Simulation summary

When CaMg2N2 (P-3m1, No. 164) (temperature: 300, mass of: Ca, mass: 24.3) is calculated with Boltzmann equation in r²SCAN, with Ca's mass set to 24.3, the relative coherence contribution to the lattice thermal conductivity at 300 K (BTE, r2SCAN, one element's mass changed) is 2.42 %, the four-phonon contribution to the total scattering rate of heat-carrying phonons at 300 K with one element's mass modified (BTE, r2SCAN) is 6.9 %, the mean free path above which phonons carry half of the heat at 300 K (Boltzmann transport equation, r²SCAN, altered mass for one element) is 17.1 nm, the r2SCAN phonon thermal conductivity in the a direction at 300 K from Boltzmann transport theory with one element's mass artificially altered is 18.13 W m⁻¹ K⁻¹, the r2SCAN lattice thermal conductivity κ_lat in the b direction at 300 K from the Boltzmann transport equation with one element's mass altered is 18.13 W m⁻¹ K⁻¹ and the phonon thermal conductivity in the c direction at 300 K from the BTE with r2SCAN force constants and one element assigned a different mass is 16.50 W m⁻¹ K⁻¹.
When Sr2MgBi2 (Cmc2_1, No. 36) (temperature: 300, mass of: Mg, mass: 112.4) is calculated with Boltzmann equation in r²SCAN+rVV10, with Mg's mass set to 112.4, the relative coherence contribution to the lattice thermal conductivity at 300 K (BTE, r2SCAN, one element's mass changed) is 7.50 %, the four-phonon contribution to the total scattering rate of heat-carrying phonons at 300 K with one element's mass modified (BTE, r2SCAN) is 7.9 %, the mean free path above which phonons carry half of the heat at 300 K (Boltzmann transport equation, r²SCAN, altered mass for one element) is 23.4 nm, the r2SCAN phonon thermal conductivity in the a direction at 300 K from Boltzmann transport theory with one element's mass artificially altered is 1.59 W m⁻¹ K⁻¹, the r2SCAN lattice thermal conductivity κ_lat in the b direction at 300 K from the Boltzmann transport equation with one element's mass altered is 0.90 W m⁻¹ K⁻¹ and the phonon thermal conductivity in the c direction at 300 K from the BTE with r2SCAN force constants and one element assigned a different mass is 1.13 W m⁻¹ K⁻¹.
We ran Boltzmann equation in r²SCAN, with S's mass set to 30.1 on cubic ZnS (temperature: 300, mass of: S, mass: 30.1) and found that its relative coherence contribution to the lattice thermal conductivity at 300 K (BTE, r2SCAN, one element's mass changed) is 1.02 %, its four-phonon contribution to the total scattering rate of heat-carrying phonons at 300 K with one element's mass modified (BTE, r2SCAN) is 17.7 %, its mean free path above which phonons carry half of the heat at 300 K (Boltzmann transport equation, r²SCAN, altered mass for one element) is 279.1 nm, its r2SCAN phonon thermal conductivity in the a direction at 300 K from Boltzmann transport theory with one element's mass artificially altered is 35.66 W m⁻¹ K⁻¹, its r2SCAN lattice thermal conductivity κ_lat in the b direction at 300 K from the Boltzmann transport equation with one element's mass altered is 35.66 W m⁻¹ K⁻¹ and its phonon thermal conductivity in the c direction at 300 K from the BTE with r2SCAN force constants and one element assigned a different mass is 35.66 W m⁻¹ K⁻¹.
When YTiSbO6 (Pna2_1, No. 33) (temperature: 300, mass of: Y, mass: 175.0) is calculated with Boltzmann equation in r²SCAN, with Y's mass set to 175, the relative coherence contribution to the lattice thermal conductivity at 300 K (BTE, r2SCAN, one element's mass changed) is 5.99 %, the four-phonon contribution to the total scattering rate of heat-carrying phonons at 300 K with one element's mass modified (BTE, r2SCAN) is 2.4 %, the mean free path above which phonons carry half of the heat at 300 K (Boltzmann transport equation, r²SCAN, altered mass for one element) is 59.5 nm, the r2SCAN phonon thermal conductivity in the a direction at 300 K from Boltzmann transport theory with one element's mass artificially altered is 6.74 W m⁻¹ K⁻¹, the r2SCAN lattice thermal conductivity κ_lat in the b direction at 300 K from the Boltzmann transport equation with one element's mass altered is 7.91 W m⁻¹ K⁻¹ and the phonon thermal conductivity in the c direction at 300 K from the BTE with r2SCAN force constants and one element assigned a different mass is 10.19 W m⁻¹ K⁻¹.
When ZnAl2SiAs4 (I-42m, No. 121) (temperature: 300, grain: 20, mass of: Zn, mass: 27.0) is calculated with Boltzmann equation in r²SCAN, with Zn's mass set to 27, the relative coherence contribution to the lattice thermal conductivity at 300 K (BTE, r2SCAN, one element's mass changed) is 0.28 %, the four-phonon contribution to the total scattering rate of heat-carrying phonons at 300 K with one element's mass modified (BTE, r2SCAN) is 11.7 %, the mean free path above which phonons carry half of the heat at 300 K (Boltzmann transport equation, r²SCAN, altered mass for one element) is 505.7 nm, the r2SCAN phonon thermal conductivity in the a direction at 300 K from Boltzmann transport theory with one element's mass artificially altered is 56.77 W m⁻¹ K⁻¹, the r2SCAN lattice thermal conductivity κ_lat in the b direction at 300 K from the Boltzmann transport equation with one element's mass altered is 56.77 W m⁻¹ K⁻¹ and the phonon thermal conductivity in the c direction at 300 K from the BTE with r2SCAN force constants and one element assigned a different mass is 58.56 W m⁻¹ K⁻¹.
When BeB2O4 (R-3) (temperature: 300, mass of: Be, mass: 28.0) is calculated with Boltzmann equation in r²SCAN, with Be's mass set to 28, the relative coherence contribution to the lattice thermal conductivity at 300 K (BTE, r2SCAN, one element's mass changed) is 1.34 %, the four-phonon contribution to the total scattering rate of heat-carrying phonons at 300 K with one element's mass modified (BTE, r2SCAN) is 1.6 %, the mean free path above which phonons carry half of the heat at 300 K (Boltzmann transport equation, r²SCAN, altered mass for one element) is 254.1 nm, the r2SCAN phonon thermal conductivity in the a direction at 300 K from Boltzmann transport theory with one element's mass artificially altered is 59.26 W m⁻¹ K⁻¹, the r2SCAN lattice thermal conductivity κ_lat in the b direction at 300 K from the Boltzmann transport equation with one element's mass altered is 59.26 W m⁻¹ K⁻¹ and the phonon thermal conductivity in the c direction at 300 K from the BTE with r2SCAN force constants and one element assigned a different mass is 89.93 W m⁻¹ K⁻¹.
When PtAl2Te4 (I4/m, No. 87) (temperature: 300, mass of: Al, mass: 69.7) is calculated with Boltzmann equation in r²SCAN+rVV10, with Al's mass set to 69.7 (remark: relaxed again to a volume 9% larger than its try's), the relative coherence contribution to the lattice thermal conductivity at 300 K (BTE, r2SCAN, one element's mass changed) is 0.55 %, the four-phonon contribution to the total scattering rate of heat-carrying phonons at 300 K with one element's mass modified (BTE, r2SCAN) is 5.3 %, the mean free path above which phonons carry half of the heat at 300 K (Boltzmann transport equation, r²SCAN, altered mass for one element) is 83.1 nm, the r2SCAN phonon thermal conductivity in the a direction at 300 K from Boltzmann transport theory with one element's mass artificially altered is 6.53 W m⁻¹ K⁻¹, the r2SCAN lattice thermal conductivity κ_lat in the b direction at 300 K from the Boltzmann transport equation with one element's mass altered is 6.53 W m⁻¹ K⁻¹ and the phonon thermal conductivity in the c direction at 300 K from the BTE with r2SCAN force constants and one element assigned a different mass is 6.20 W m⁻¹ K⁻¹.
When BiRhS (P213) (temperature: 300, mass of: Rh, mass: 192.0) is calculated with Boltzmann equation in r²SCAN+rVV10, with Rh's mass set to 192, the relative coherence contribution to the lattice thermal conductivity at 300 K (BTE, r2SCAN, one element's mass changed) is 0.00 %, the four-phonon contribution to the total scattering rate of heat-carrying phonons at 300 K with one element's mass modified (BTE, r2SCAN) is 7.0 %, the mean free path above which phonons carry half of the heat at 300 K (Boltzmann transport equation, r²SCAN, altered mass for one element) is 153.9 nm, the r2SCAN phonon thermal conductivity in the a direction at 300 K from Boltzmann transport theory with one element's mass artificially altered is 17.17 W m⁻¹ K⁻¹, the r2SCAN lattice thermal conductivity κ_lat in the b direction at 300 K from the Boltzmann transport equation with one element's mass altered is 17.17 W m⁻¹ K⁻¹ and the phonon thermal conductivity in the c direction at 300 K from the BTE with r2SCAN force constants and one element assigned a different mass is 17.17 W m⁻¹ K⁻¹.
We ran Boltzmann equation in r²SCAN+rVV10, with P's mass set to 74.9 on Zn2SnSiP4 (I-4) (temperature: 300, mass of: P, mass: 74.9) and found that its relative coherence contribution to the lattice thermal conductivity at 300 K (BTE, r2SCAN, one element's mass changed) is 0.40 %, its four-phonon contribution to the total scattering rate of heat-carrying phonons at 300 K with one element's mass modified (BTE, r2SCAN) is 7.4 %, its mean free path above which phonons carry half of the heat at 300 K (Boltzmann transport equation, r²SCAN, altered mass for one element) is 230.3 nm, its r2SCAN phonon thermal conductivity in the a direction at 300 K from Boltzmann transport theory with one element's mass artificially altered is 21.17 W m⁻¹ K⁻¹, its r2SCAN lattice thermal conductivity κ_lat in the b direction at 300 K from the Boltzmann transport equation with one element's mass altered is 21.17 W m⁻¹ K⁻¹ and its phonon thermal conductivity in the c direction at 300 K from the BTE with r2SCAN force constants and one element assigned a different mass is 20.20 W m⁻¹ K⁻¹.
We ran Boltzmann equation in r²SCAN, with Cu's mass set to 7 on delafossite CuGaO2 (temperature: 300, mass of: Cu, mass: 7.0) and found that its relative coherence contribution to the lattice thermal conductivity at 300 K (BTE, r2SCAN, one element's mass changed) is 0.64 %, its four-phonon contribution to the total scattering rate of heat-carrying phonons at 300 K with one element's mass modified (BTE, r2SCAN) is 5.7 %, its mean free path above which phonons carry half of the heat at 300 K (Boltzmann transport equation, r²SCAN, altered mass for one element) is 163.6 nm, its r2SCAN phonon thermal conductivity in the a direction at 300 K from Boltzmann transport theory with one element's mass artificially altered is 29.42 W m⁻¹ K⁻¹, its r2SCAN lattice thermal conductivity κ_lat in the b direction at 300 K from the Boltzmann transport equation with one element's mass altered is 29.42 W m⁻¹ K⁻¹ and its phonon thermal conductivity in the c direction at 300 K from the BTE with r2SCAN force constants and one element assigned a different mass is 42.02 W m⁻¹ K⁻¹.
When LiScS2 (P3m1, No. 156) (temperature: 300, grain: 20, mass of: Li, mass: 23.0) is calculated with Boltzmann equation in r²SCAN+rVV10, with Li's mass set to 23, the relative coherence contribution to the lattice thermal conductivity at 300 K (BTE, r2SCAN, one element's mass changed) is 2.13 %, the four-phonon contribution to the total scattering rate of heat-carrying phonons at 300 K with one element's mass modified (BTE, r2SCAN) is 10.7 %, the mean free path above which phonons carry half of the heat at 300 K (Boltzmann transport equation, r²SCAN, altered mass for one element) is 43.9 nm, the r2SCAN phonon thermal conductivity in the a direction at 300 K from Boltzmann transport theory with one element's mass artificially altered is 9.22 W m⁻¹ K⁻¹, the r2SCAN lattice thermal conductivity κ_lat in the b direction at 300 K from the Boltzmann transport equation with one element's mass altered is 9.22 W m⁻¹ K⁻¹ and the phonon thermal conductivity in the c direction at 300 K from the BTE with r2SCAN force constants and one element assigned a different mass is 3.83 W m⁻¹ K⁻¹.
We ran Boltzmann equation in r²SCAN, with Al's mass set to 69.7 on CuAu-ordered GaAlN2 (P-4m2) (temperature: 300, mass of: Al, mass: 69.7) and found that its relative coherence contribution to the lattice thermal conductivity at 300 K (BTE, r2SCAN, one element's mass changed) is 0.02 %, its four-phonon contribution to the total scattering rate of heat-carrying phonons at 300 K with one element's mass modified (BTE, r2SCAN) is 5.8 %, its mean free path above which phonons carry half of the heat at 300 K (Boltzmann transport equation, r²SCAN, altered mass for one element) is 243.4 nm, its r2SCAN phonon thermal conductivity in the a direction at 300 K from Boltzmann transport theory with one element's mass artificially altered is 229.23 W m⁻¹ K⁻¹, its r2SCAN lattice thermal conductivity κ_lat in the b direction at 300 K from the Boltzmann transport equation with one element's mass altered is 229.23 W m⁻¹ K⁻¹ and its phonon thermal conductivity in the c direction at 300 K from the BTE with r2SCAN force constants and one element assigned a different mass is 213.70 W m⁻¹ K⁻¹.
We ran Boltzmann equation in r²SCAN+rVV10, with Au's mass set to 107.9 on AgAuGa2Te4 (I-4) (temperature: 300, mass of: Au, mass: 107.9) and found that its relative coherence contribution to the lattice thermal conductivity at 300 K (BTE, r2SCAN, one element's mass changed) is 14.97 %, its four-phonon contribution to the total scattering rate of heat-carrying phonons at 300 K with one element's mass modified (BTE, r2SCAN) is 34.3 %, its mean free path above which phonons carry half of the heat at 300 K (Boltzmann transport equation, r²SCAN, altered mass for one element) is 9.8 nm, its r2SCAN phonon thermal conductivity in the a direction at 300 K from Boltzmann transport theory with one element's mass artificially altered is 0.77 W m⁻¹ K⁻¹, its r2SCAN lattice thermal conductivity κ_lat in the b direction at 300 K from the Boltzmann transport equation with one element's mass altered is 0.77 W m⁻¹ K⁻¹ and its phonon thermal conductivity in the c direction at 300 K from the BTE with r2SCAN force constants and one element assigned a different mass is 0.66 W m⁻¹ K⁻¹.
We ran Boltzmann equation in r²SCAN, with Hg's mass set to 300 on Ru3IrHgSb9Te3 (R3) (temperature: 300, mass of: Hg, mass: 300.0) and found that its relative coherence contribution to the lattice thermal conductivity at 300 K (BTE, r2SCAN, one element's mass changed) is 2.20 %, its four-phonon contribution to the total scattering rate of heat-carrying phonons at 300 K with one element's mass modified (BTE, r2SCAN) is 8.2 %, its mean free path above which phonons carry half of the heat at 300 K (Boltzmann transport equation, r²SCAN, altered mass for one element) is 60.3 nm, its r2SCAN phonon thermal conductivity in the a direction at 300 K from Boltzmann transport theory with one element's mass artificially altered is 4.73 W m⁻¹ K⁻¹, its r2SCAN lattice thermal conductivity κ_lat in the b direction at 300 K from the Boltzmann transport equation with one element's mass altered is 4.73 W m⁻¹ K⁻¹ and its phonon thermal conductivity in the c direction at 300 K from the BTE with r2SCAN force constants and one element assigned a different mass is 5.07 W m⁻¹ K⁻¹.
When beta-B2O3 (Cmc2_1, No. 36) (temperature: 300, mass of: B, mass: 27.0) is calculated with Boltzmann equation in r²SCAN, with B's mass set to 27, the relative coherence contribution to the lattice thermal conductivity at 300 K (BTE, r2SCAN, one element's mass changed) is 0.55 %, the four-phonon contribution to the total scattering rate of heat-carrying phonons at 300 K with one element's mass modified (BTE, r2SCAN) is 1.8 %, the mean free path above which phonons carry half of the heat at 300 K (Boltzmann transport equation, r²SCAN, altered mass for one element) is 184.3 nm, the r2SCAN phonon thermal conductivity in the a direction at 300 K from Boltzmann transport theory with one element's mass artificially altered is 88.76 W m⁻¹ K⁻¹, the r2SCAN lattice thermal conductivity κ_lat in the b direction at 300 K from the Boltzmann transport equation with one element's mass altered is 72.18 W m⁻¹ K⁻¹ and the phonon thermal conductivity in the c direction at 300 K from the BTE with r2SCAN force constants and one element assigned a different mass is 80.33 W m⁻¹ K⁻¹.
When pyrochlore Lu2Sn2O7 (temperature: 300, grain: 20, mass of: Lu, mass: 138.9) is calculated with Boltzmann equation in r²SCAN, with Lu's mass set to 138.9, the relative coherence contribution to the lattice thermal conductivity at 300 K (BTE, r2SCAN, one element's mass changed) is 26.48 %, the four-phonon contribution to the total scattering rate of heat-carrying phonons at 300 K with one element's mass modified (BTE, r2SCAN) is 13.5 %, the mean free path above which phonons carry half of the heat at 300 K (Boltzmann transport equation, r²SCAN, altered mass for one element) is 14.4 nm, the r2SCAN phonon thermal conductivity in the a direction at 300 K from Boltzmann transport theory with one element's mass artificially altered is 2.27 W m⁻¹ K⁻¹, the r2SCAN lattice thermal conductivity κ_lat in the b direction at 300 K from the Boltzmann transport equation with one element's mass altered is 2.27 W m⁻¹ K⁻¹ and the phonon thermal conductivity in the c direction at 300 K from the BTE with r2SCAN force constants and one element assigned a different mass is 2.27 W m⁻¹ K⁻¹.
We ran Boltzmann equation in r²SCAN, with Zn's mass set to 10.8 on ZnB2O4 (I-4, No. 82) (temperature: 300, mass of: Zn, mass: 10.8) and found that its relative coherence contribution to the lattice thermal conductivity at 300 K (BTE, r2SCAN, one element's mass changed) is 0.34 %, its four-phonon contribution to the total scattering rate of heat-carrying phonons at 300 K with one element's mass modified (BTE, r2SCAN) is 3.1 %, its mean free path above which phonons carry half of the heat at 300 K (Boltzmann transport equation, r²SCAN, altered mass for one element) is 109.6 nm, its r2SCAN phonon thermal conductivity in the a direction at 300 K from Boltzmann transport theory with one element's mass artificially altered is 56.44 W m⁻¹ K⁻¹, its r2SCAN lattice thermal conductivity κ_lat in the b direction at 300 K from the Boltzmann transport equation with one element's mass altered is 56.44 W m⁻¹ K⁻¹ and its phonon thermal conductivity in the c direction at 300 K from the BTE with r2SCAN force constants and one element assigned a different mass is 55.86 W m⁻¹ K⁻¹.
When YAl(BO3)2 (R-3, No. 148) (temperature: 300, mass of: Y, mass: 27.0) is calculated with Boltzmann equation in r²SCAN, with Y's mass set to 27, the relative coherence contribution to the lattice thermal conductivity at 300 K (BTE, r2SCAN, one element's mass changed) is 2.93 %, the four-phonon contribution to the total scattering rate of heat-carrying phonons at 300 K with one element's mass modified (BTE, r2SCAN) is 3.4 %, the mean free path above which phonons carry half of the heat at 300 K (Boltzmann transport equation, r²SCAN, altered mass for one element) is 38.4 nm, the r2SCAN phonon thermal conductivity in the a direction at 300 K from Boltzmann transport theory with one element's mass artificially altered is 17.59 W m⁻¹ K⁻¹, the r2SCAN lattice thermal conductivity κ_lat in the b direction at 300 K from the Boltzmann transport equation with one element's mass altered is 17.59 W m⁻¹ K⁻¹ and the phonon thermal conductivity in the c direction at 300 K from the BTE with r2SCAN force constants and one element assigned a different mass is 13.61 W m⁻¹ K⁻¹.
We ran Boltzmann equation in r²SCAN, with O's mass set to 8 on Al2SiO5 (I4_1/amd, No. 141) (temperature: 300, mass of: O, mass: 8.0) and found that its relative coherence contribution to the lattice thermal conductivity at 300 K (BTE, r2SCAN, one element's mass changed) is 4.07 %, its four-phonon contribution to the total scattering rate of heat-carrying phonons at 300 K with one element's mass modified (BTE, r2SCAN) is 6.6 %, its mean free path above which phonons carry half of the heat at 300 K (Boltzmann transport equation, r²SCAN, altered mass for one element) is 36.1 nm, its r2SCAN phonon thermal conductivity in the a direction at 300 K from Boltzmann transport theory with one element's mass artificially altered is 28.18 W m⁻¹ K⁻¹, its r2SCAN lattice thermal conductivity κ_lat in the b direction at 300 K from the Boltzmann transport equation with one element's mass altered is 28.18 W m⁻¹ K⁻¹ and its phonon thermal conductivity in the c direction at 300 K from the BTE with r2SCAN force constants and one element assigned a different mass is 10.99 W m⁻¹ K⁻¹.
We ran Boltzmann equation in r²SCAN, with Au's mass set to 63.5 on AuScO2 (R-3m, No. 166) (temperature: 300, mass of: Au, mass: 63.5) and found that its relative coherence contribution to the lattice thermal conductivity at 300 K (BTE, r2SCAN, one element's mass changed) is 0.71 %, its four-phonon contribution to the total scattering rate of heat-carrying phonons at 300 K with one element's mass modified (BTE, r2SCAN) is 19.1 %, its mean free path above which phonons carry half of the heat at 300 K (Boltzmann transport equation, r²SCAN, altered mass for one element) is 84.1 nm, its r2SCAN phonon thermal conductivity in the a direction at 300 K from Boltzmann transport theory with one element's mass artificially altered is 16.37 W m⁻¹ K⁻¹, its r2SCAN lattice thermal conductivity κ_lat in the b direction at 300 K from the Boltzmann transport equation with one element's mass altered is 16.37 W m⁻¹ K⁻¹ and its phonon thermal conductivity in the c direction at 300 K from the BTE with r2SCAN force constants and one element assigned a different mass is 29.65 W m⁻¹ K⁻¹.
When AlWO4 (C2/m) (temperature: 300, mass of: W, mass: 27.0) is calculated with Boltzmann equation in r²SCAN, with W's mass set to 27, the relative coherence contribution to the lattice thermal conductivity at 300 K (BTE, r2SCAN, one element's mass changed) is 1.61 %, the four-phonon contribution to the total scattering rate of heat-carrying phonons at 300 K with one element's mass modified (BTE, r2SCAN) is 3.4 %, the mean free path above which phonons carry half of the heat at 300 K (Boltzmann transport equation, r²SCAN, altered mass for one element) is 46.7 nm, the r2SCAN phonon thermal conductivity in the a direction at 300 K from Boltzmann transport theory with one element's mass artificially altered is 36.26 W m⁻¹ K⁻¹, the r2SCAN lattice thermal conductivity κ_lat in the b direction at 300 K from the Boltzmann transport equation with one element's mass altered is 52.04 W m⁻¹ K⁻¹ and the phonon thermal conductivity in the c direction at 300 K from the BTE with r2SCAN force constants and one element assigned a different mass is 38.57 W m⁻¹ K⁻¹.
We ran Boltzmann equation in r²SCAN, with Na's mass set to 7 on Na2Ga3N3H2 (R3m, No. 160) (temperature: 300, mass of: Na, mass: 7.0) and found that its relative coherence contribution to the lattice thermal conductivity at 300 K (BTE, r2SCAN, one element's mass changed) is 0.38 %, its four-phonon contribution to the total scattering rate of heat-carrying phonons at 300 K with one element's mass modified (BTE, r2SCAN) is 5.1 %, its mean free path above which phonons carry half of the heat at 300 K (Boltzmann transport equation, r²SCAN, altered mass for one element) is 71.7 nm, its r2SCAN phonon thermal conductivity in the a direction at 300 K from Boltzmann transport theory with one element's mass artificially altered is 46.00 W m⁻¹ K⁻¹, its r2SCAN lattice thermal conductivity κ_lat in the b direction at 300 K from the Boltzmann transport equation with one element's mass altered is 46.00 W m⁻¹ K⁻¹ and its phonon thermal conductivity in the c direction at 300 K from the BTE with r2SCAN force constants and one element assigned a different mass is 3.39 W m⁻¹ K⁻¹.
We ran Boltzmann equation in r²SCAN, with Sn's mass set to 28 on ZrSnO4 (Cmmm, No. 65) (temperature: 300, mass of: Sn, mass: 28.0) and found that its relative coherence contribution to the lattice thermal conductivity at 300 K (BTE, r2SCAN, one element's mass changed) is 0.98 %, its four-phonon contribution to the total scattering rate of heat-carrying phonons at 300 K with one element's mass modified (BTE, r2SCAN) is 4.4 %, its mean free path above which phonons carry half of the heat at 300 K (Boltzmann transport equation, r²SCAN, altered mass for one element) is 47.1 nm, its r2SCAN phonon thermal conductivity in the a direction at 300 K from Boltzmann transport theory with one element's mass artificially altered is 22.81 W m⁻¹ K⁻¹, its r2SCAN lattice thermal conductivity κ_lat in the b direction at 300 K from the Boltzmann transport equation with one element's mass altered is 25.88 W m⁻¹ K⁻¹ and its phonon thermal conductivity in the c direction at 300 K from the BTE with r2SCAN force constants and one element assigned a different mass is 45.76 W m⁻¹ K⁻¹.